At the ωB97X-D3(BJ) level, gaseous SnFBr⁺ (doublet, cation of: bromofluorotin) shows an internuclear separation R(Sn–F) of 1.875 angstrom, an internuclear separation R(Sn–Br) of 2.415 angstrom and a Br–Sn–F interatomic angle of 117 degrees. At the r²SCAN level, an O atom (bonded to 2 In, 1 Ga and 1 Zn; 3.30 Å from the defect) at an O vacancy holding one H (charge +1; as H on metal; the missing O was bonded to 3 Ga; nearest metals Ga at 1.8 Å, Ga at 2.0 Å, Ga at 2.2 Å, Ga at 3.1 Å and Zn at 3.1 Å) in amorphous In-Ga-Zn oxide (In:Ga:Zn = 1:4:1) (remark: such values missed their lab check; a learned potential made the glass) shows a ¹⁷O quadrupolar coupling constant C_Q of -3.58 MHz and a quadrupolar asymmetry parameter η$_{Q}$ of 0.53. At the RPBE level, diffusion of the W vacancy in bulk C11b WSi2 (remark: not checked against measurements) shows a migration activation energy of 5.74 eV. According to HSE, Ru$_\text{i}$ in c-elemental silicon (charge +1, spin 1/2, about D2d symmetry, nucleus: Si with 4 Si at 2.35 to 2.38 Å and 1 Ru at 2.77 Å, 2.77 Å from the atom with the most spin, mean of 2 alike) (remark: rough, as it's sensitive to the k-mesh; the isotropic part lacks core polarization) has a ²⁹Si principal hyperfine coupling constant (smallest in magnitude) of -4.59 MHz, a ²⁹Si hyperfine parameter A$_{2}$ (principal values ordered by magnitude) of -5.19 MHz and a largest-magnitude principal component of A(²⁹Si) of -9.53 MHz. At the r²SCAN+rVV10 level, the etch step (*O)3Si(CH3) + HF(g) + NH3(g) → (*O)3SiF + CH4(g) + NH3(g) (HF replacing CH3, with NH3 as the proton's relay) on a-SiO$_{2}$ with 4.1 Si-CH$_{3}$ groups/nm² (scission of the 1.84 Å bond at the Si with starting bonds Si-O 1.61, 1.64, 1.66 Å and Si-C 1.84 Å, in-plane cell area 1.45 nm²) (remark: may include the release of crowding strain; one patch of a glass that a learned potential made; one site of one small amorphous model) shows a vacuum-referenced energy of the slab's highest occupied state after reaction and desorption of any volatile product of -7.38 eV, a bottom of the slab's unoccupied states relative to vacuum at the end of the step, with any evolved gas removed of -1.38 eV and a Δμ$_{⊥}$ per cell (outward positive, post-step minus pre-step surface, any gas product gone) of -0.23 e Å. At the r²SCAN + a Boltzmann size-effect model level, D022 vanadium trialuminide (No. 139) (single-crystalline D0_22 phase, (110) top surface, I ∥ [1$\bar{1}$1], specularity parameter p = 0 at all surfaces) (remark: not checked against measurements; its bulk resistivity comes from a calculation that missed its lab check) shows a 295 K resistivity of a square nanowire, 5 nm × 5 nm cross-section of 196 uOhm cm, a 295 K resistivity of a square nanowire, 10 nm × 10 nm cross-section of 121 uOhm cm and a 295 K resistivity of a square nanowire, 20 nm × 20 nm cross-section of 79.7 uOhm cm. According to r²SCAN-D4//ωB97X-D3(BJ), the gas-phase dissociation Y(tBu)Cl2 → Y(tBu)Cl + Cl (remark: not checked against measurements) has a bond strength (BDE, 0 K) of 5.36 eV. According to r²SCAN+rVV10, the band of the bend of OH bonded to two Zr (the lower in wavenumber of 2 such; 2 modes per cell) at the reacting site before the step O-H* + HfCl4 → O-HfCl3* + HCl on OH-terminated monoclinic ZrO$_{2}$($\bar{1}$11) (4.5 bridging OH nm⁻²) (simulation cell of 1.3 nm²) (remark: such values missed their lab check in r2SCAN+rVV10) has an intensity-weighted mean harmonic frequency of 709 1/cm and a harmonic band position after H → D exchange of 525 1/cm. According to r²SCAN-D4//ωB97X-D3(BJ), the gas-phase dissociative ionization e⁻ + RuCpCl(CO) → RuCp(CO) + Cl⁺ + 2 e⁻ (remark: not checked against measurements) has a 0 K thermochemical threshold energy of 17.17 eV. At the r²SCAN + T-matrix and Boltzmann transport level, Hf$_\text{Ge}$ in diamond-cubic germanium (No. 227) (uncharged defect, hafnium relaxed away from the ideal site, effectively an interstitial with an adjacent vacancy) (remark: this method missed its lab check; rough, as it's largely extrapolated to long waves; rough, as its electronic state depends on the k-points) shows a lattice thermal conductivity (LTC) with 1 × 10^21 defects/cm^3 at T = 300 K of 4.98 W m-1 K-1. According to optB88-vdW//r²SCAN+rVV10, the reaction C3H7O* → C3H6O + H* at a full inhibitor layer of isopropanol (bound by iPrOH → C3H7O* + ½ H2; 3.8 per nm²) on clean (0001) facet of Ru (supercell area of 1.57 nm²) (remark: r2SCAN+rVV10 missed its lab check on layers' densities and losses) has a ΔE$_{rxn}$ (adsorbed products) of 0.24 eV, a ΔE$_{rxn}$ (separated products) of 1.09 eV and a desorption energy of the gaseous by-product of 0.85 eV. According to HSE06 + Boltzmann transport with a constant mean free path, intermetallic YZnSn$_{2}$ (No. 129) (structure optimized with r2SCAN) (remark: the same calculation in r2SCAN missed its lab check) has an ordinary R$_{H}$ (B ∥ a, B → 0, 295 K) of 3.88 ×10⁻¹⁰ m³/C, a normal Hall coefficient at 295 K in a weak magnetic field parallel to c (negative for n-type conduction) of 2.32 ×10⁻¹⁰ m³/C and an ordinary ⟨R$_{H}$⟩ (295 K, B → 0, orientation average) of 3.36 ×10⁻¹⁰ m³/C. At the DFT-LDA level, wurtzite AlN with B on 4.17% of the cation sites ((0001) film at 0% biaxial strain, one quasi-random Al46B2N48 cell, uniform polarization reversal through the layered hexagonal structure) (remark: the same calculation in r2SCAN+rVV10 missed its lab check; real films switch at far lower fields) shows an intrinsic E$_{c}$ from the steepest slope of the path (forward) of 36.5 MV/cm and an E$_{c}$,int from the path's maximum slope, backward direction of 36.5 MV/cm. At the HISS level, a nearest-neighbor Sc$_\text{Hf}$–H$_\text{i}$ pair in baddeleyite-type hafnium(IV) oxide (total magnetic moment 1 μB for q = -1 and 0 μB for q = -2) (remark: one charge is never the lowest (negative U); the pair isn't bound at some charges; one vibration describes it poorly; such values missed their lab check) shows an electron–phonon coupling strength (Huang–Rhys factor) in charge state -1, from the geometry of charge state -2 of 20, a ħΩ (charge -1, -1/-2 configuration coordinate) of 102 meV, an electron–phonon coupling strength (Huang–Rhys factor) in charge state -2, from the geometry of charge state -1 of 62 and a ħΩ (charge -2, -1/-2 configuration coordinate) of 55 meV. At the detailed balance with unit sticking on RPBE//rev-vdW-DF2 level, the C$_{6}$H$_{6}$ adsorbate on Mo(111) (remark: the same calculation in rev-vdW-DF2 missed its lab check on binding energies) shows a log10 of the desorption rate constant in s⁻¹ at 200 °C of 11.5, a log10 of the desorption rate constant in s⁻¹ at 300 °C of 12.4 and a log10 of the desorption rate constant in s⁻¹ at 400 °C of 13.0. At the r²SCAN level, the Frank partial bounding an intrinsic stacking fault in carbon (No. 227) (Burgers vector 1/3⟨111⟩, line along ⟨110⟩, fault plane (111), core structure: 5/7 ring, with every atom fourfold, dipole array with cores 11 Å apart) (remark: not checked against measurements) shows an E$_{core}$ (r$_{c}$ = b) of 2.808 eV/Å, an E$_{core}$ + E$_{el}$ + E$_{SF}$ per unit length of dislocation of 3.874 eV/Å, a coefficient of ln(R/r$_{c}$) in the elastic energy per unit length of 1.253 eV/Å and a volume change per unit length of dislocation of 1.9 Å³/Å. At the r²SCAN+rVV10 level, polar o-HfO$_{2}$ co-doped on the cation sublattice with La (3.12%) and Nb (3.12%) (cell and ions relaxed to zero stress, single Hf$_{30}$LaNbO$_{64}$ SQS cell, single-domain state, 1 along the long axis, 3 along P measured from the fluorite phase) (remark: not checked against measurements) shows a piezoelectric coefficient d$_{33}$ of -2.3 pm/V, a piezoelectric coefficient d$_{31}$ of -3.4 pm/V, a piezoelectric coefficient d$_{32}$ of -1.7 pm/V, a piezoelectric coefficient d$_{15}$ of -2.7 pm/V, a piezoelectric coefficient d$_{24}$ of 7.2 pm/V and a d$_{33,f}$ with in-plane substrate clamping, along c of -3.90 pm/V. At the r²SCAN level, an O atom (bonded to 2 Ga and 1 Zn; 3.93 Å from the defect) at an O vacancy holding one H (charge -1; as H on metal; the missing O was bonded to 3 In; nearest metals In at 1.6 Å, In at 1.9 Å, In at 2.1 Å, Zn at 3.0 Å and Zn at 3.3 Å) in amorphous InGaZnO4 of low density (4.75 g/cm³) (remark: such values missed their lab check; a learned potential made the glass; it may ionize in a larger cell; metals trap two of the electrons, and in HSE06 such forms are almost never as stable as charge +1) shows a ¹⁷O quadrupolar coupling constant C_Q of 5.30 MHz and a quadrupolar asymmetry parameter η$_{Q}$ of 0.47. At the transition-state theory on optB88-vdW//r²SCAN+rVV10 level, the reaction C2H3O2* + H2 → AcOH + H* at a full inhibitor layer of acetic acid (bound by AcOH + OH* → C2H3O2* + H2O; 4.1 per nm²) on amorphous TiO2 with 4.1 OH per nm² (1.46 nm² cell, gas at 10 Pa) (remark: r2SCAN+rVV10 missed its lab check on layers' densities and losses; a higher saddle may lie on the way; one patch of a glass that a learned potential made) shows an Arrhenius activation energy at 250 °C, relative to the adsorbed state of 1.69 eV, a log10 of the rate constant from the adsorbed state in s⁻¹ at 250 °C of -4.8, a log10 k$_{r}$ (reverse reaction, k$_{r}$ in s⁻¹) at 250 °C of 10.7 and a lg of the reactive collision probability at the surface at 250 °C of -20.9. At the RPBE on rescaled PBEsol geometries level, a freestanding 1.26-nm-diameter nanowire oriented along the [111] direction of cobalt monoaluminide (No. 221) (longitudinal transport at 300 K, one 54-atom Al$_{27}$Co$_{27}$ unit per period) (remark: not checked against measurements; functionals differ widely on its moments; the k-mesh may miscount a channel) shows a ballistic conductance at -0.2 eV relative to the Fermi level of 8.13 G₀, a ballistic conductance at -0.1 eV relative to the Fermi level of 7.71 G₀, a ballistic conductance at +0.1 eV relative to the Fermi level of 9.07 G₀ and a ballistic conductance at +0.2 eV relative to the Fermi level of 8.53 G₀. At the HSE level, Si$_\text{Ga}$ in wurtzite gallium mononitride shows a shortest Si–N bond length, q = +1 of 1.79 angstrom and an off-center displacement of Si (charge state +1) of 0.00 angstrom. According to r²SCAN with HSE06 band edges, Er$_\text{Si}$ in beta-carborundum (growth conditions Δμ_Er = 0 eV and Δμ_Si = 0 eV, measured from the elemental solids or gases) (remark: not converged with the cell's size; the guest's 4f shell is frozen; not checked against measurements) has an E$_{f}$(q = +1, E$_{F}$ = E$_{VBM}$) of 3.66 eV, an E$_{f}$(q = 0, E$_{F}$ = E$_{VBM}$) of 4.16 eV, an E$_{f}$(q = -1, E$_{F}$ = E$_{VBM}$) of 5.25 eV and a defect formation enthalpy with the Fermi energy at midgap of 4.13 eV. According to r²SCAN+rVV10, the band of the umbrella of CH3 bonded to C (2 modes per cell) at the reacting site after the step N-H* + Hf(MeCp)2Me(OMe) → N-Hf(MeCp)2(OMe)* + CH4 on β-Si$_{3}$N$_{4}$(0001) functionalized with NH$_{2}$ at 6.0/nm² and NH at 6.0/nm² (simulation cell of 1.5 nm²) (remark: the product may have lower forms) has a fraction of the band's vibrational character from the assigned motion of 75 %. In experiments on Pt (Fm-3m), the mean surface energy is 2.28 J/m² (solid at melting point). At the LDA on rescaled PBEsol geometries level, the (775) surface of Pt (Fm-3m) (unreconstructed, vicinal to (111)) (remark: not checked against measurements) shows a surface energy σ of 2.09 J/m^2.